First-principles data

According to hybrid DFT (HSE06), a P substitutional on N (PN) (next to 3 Hf and 3 Sc) in Sc4Hf3TaN8 (space group R-3m, rhombohedral) (1/16 substitution) has a substitution energy of 3.76 eV. At the DFT (r2SCAN) level, the (100) surface plane of Sc2Zn (space group Pnma, orthorhombic) (6.1 Å thick layer) shows an average nearest-neighbor distance ⟨dNN⟩ of 2.777 Å, a slab thickness between the outermost nuclei of 5.793 Å and a minimum interatomic distance of 2.678 Å.